Calculated properties

| Formula | Space group | Method | Excess of the minimum direct energy gap over Eg as predicted by the optimally tuned hybrid [eV] |
|---|---|---|---|
| Mg2Ga3S6 | P1 | an optimally tuned hybrid (PBE-based, with a spin-orbit correction) | 0.09 |